[r2SCAN] BaOsTeO6 in P312, no. 149, neutral Ne interstitial, supercell of 27 atoms: net spin magnetic moment per cell = 5.998 Bohr magnetons, maximum local spin moment = 1.561 Bohr magnetons